Computed values

Compound	System	Functional	Remark	Lowest harmonic frequency in the band [1/cm]	Maximum harmonic wavenumber among the band's modes [1/cm]
a-SiO2 terminated by OH at an areal density of 4.1 nm⁻²	band of the rock of CH2 bonded to C and N (mixed with the rock of CH3 bonded to C; rock of CH3 bonded to N; the higher in wavenumber of 2 such; 2 modes per cell) at the reacting site before the step O-H* + O-Hf(NEtMe)3* → (O)2Hf(NEtMe)2* + HNEtMe (earlier: Hf(NEtMe)4 binds at O-H and loses NEtMe as HNEtMe), A_cell = 1.5 nm²	r2SCAN+rVV10	such values missed their lab check in r2SCAN+rVV10; one small patch, and a learned potential made the glass	1156	1168